Calculated properties

compound & space group & system & theory & atomic volume [A^3/atom] \\
\hline
Na$_{2}$Ga$_{2}$O$_{2}$SSe & Pm, No. 6 & biaxially strained by -2% in the (001) plane & PBEsol & 18.7 \\